Simulation summary

Calculations on In3GaP2Sb2 (space group R3m) (+3.6% biaxial strain in the (0001) plane, other dimensions held) with rev-vdW-DF2 yield a density of states within about 0.2 eV of the Fermi energy of 0.058 states/eV per atom, an energy relative to the unstrained structure of 25.82 meV per atom and an average in-plane normal stress (+ tensile, − compressive) of 3.503 GPa. Calculations on MgHfPtZn (space group F-43m) (-0.75% biaxial strain in the (001) plane) with MACE-MPA-0 (machine-learned potential) (remark: without LO-TO splitting) yield a maximum zone-center phonon frequency (no LO-TO splitting) of 261 cm⁻¹. Calculations on niobium vanadium boride (NbVB$_8$) (space group C2/m, No. 12) (at 3 GPa) with r²SCAN (remark: without LO-TO splitting) yield a maximum zone-center phonon frequency (no LO-TO splitting) of 897 cm⁻¹. With LDA, we obtain for In3Cu3NbTa (space group #99) a density of states within about 0.2 eV of the Fermi energy of 0.491 states/eV per atom.